First-principles data

r²SCAN+rVV10 gives Sc2RhIn (Fm-3m) an E_form of -0.7 eV per atom.
r²SCAN+rVV10 gives KBaZn4As4 (No. 123) an unscreened plasma frequency along a of 3.01 eV, an unscreened plasma frequency along b of 3.01 eV, a Drude plasma frequency for E ∥ c of 1.61 eV and a largest principal value of the plasma frequency tensor of 3.01 eV.
DFT-r2SCAN predicts that a (010)-oriented surface of TlTaO4 (No. 13) has a valence band maximum below the vacuum level of 7.1 eV.
r²SCAN+rVV10 predicts that a (211)-oriented surface of bcc Sb has an E_surf of 0.2 J m-2.
DFT-r2SCAN gives LiPt7 (No. 225) a mass density of 19.25 g/cm3, an energy above the lowest-energy combination of other phases of -37 meV per atom, a cohesive energy of the solid of 5.44 eV per atom and a total density of states (TDOS) at EF of 1.09 per eV per atom.
r²SCAN, quasi-harmonic to first order predicts that CoNiCuGe2 (No. 51) has an average linear CTE at 300 K (r2SCAN) of 12.6 ×10⁻⁶ K⁻¹, a r²SCAN mean coefficient of linear thermal expansion (CLTE) between 300 and 1000 K of 13.2 ×10⁻⁶ K⁻¹, a Grüneisen γ (300 K, r²SCAN) of 1.87 and a r2SCAN thermal pressure coefficient at 300 K of 5.73 MPa/K.
r²SCAN+U gives a (100)-oriented surface of NaTl2MoF6 (No. 225) an E_surf of 0.4 J m-2.
a model fitted to full electron-phonon transport (PBEsol, on bands fitted to HSE06's, with spin-orbit coupling) predicts that MgZnTeSe (No. 160) (carriers: electrons) has an n-type PF_max (averaged over directions, model fitted to full electron-phonon matrix elements) of 5.3 μW/(cm K²).
DFT-r2SCAN predicts that Mg4Zr3 (No. 139) has a mass density of 3.90 g/cm3, an energy above the lowest-energy combination of other phases of 11 meV per atom, a cohesive energy of the solid of 3.43 eV per atom and a total density of states (TDOS) at EF of 0.61 per eV per atom.
DFT-r2SCAN predicts that Sr5Cr5O14 (No. 166) has a highest magnetic moment on any atom of 2.25 μB, a μ0M of 0.00 T, an absolute value of the spin polarization at EF of 92 % and a magnetic energy difference ΔE = E_other − EFM (lowest-energy other order) of -81 meV per magnetic atom.
DFT-r2SCAN gives Y2SiTe (R-3m) a K0 of 64 GPa.
PBEsol, with HSE06's band energies predicts that KZnP (P63/mmc) has an electron mobility weighted by the density-of-states effective mass to the power 3/2 of 38 cm²/(V s), a mobility of electrons along the unique axis c of a uniaxial crystal of 250 cm²/(V s) and a conduction-band valley factor of 0.90.
DFT-r2SCAN gives MgBe2S3 (No. 9) a lattice thermal conductivity along the most conductive direction at 300 K (BTE, r2SCAN) of 22.69 W/m-K.
r²SCAN+rVV10 predicts that YGaS3 (No. 40) has a calculated E_gap of 2.2 eV.
r²SCAN+rVV10 gives L12 Fe3Ge a K0 of 172 GPa.
r²SCAN+U gives MnGeO4 (No. 109) a highest magnetic moment on any atom of 2.58 μB, a μ0M of 0.00 T and a magnetic energy difference ΔE = E_other − EFM (lowest-energy other order) of -14 meV per magnetic atom.